SrPd4Al8 in C2/m, Au substituting for Pd, 1 in 8; r²SCAN; energy of substitution: 0.9 eV
tetragonal La$_{2}$Fe$_{2}$In in P4/mbm, no. 127, silver dopant on an indium site, 1 of 6 replaced; PET-OMat-S (machine-learned potential); energy of substitution: 0.6 eV